Formula; Symmetry; Case; Method; Largest spin moment on one atom [μB]; Largest orbital moment on one atom, in size [μB]
MnTiAs; P-62m; ↑↑↓; LDA+SOC; 1.021; 0.008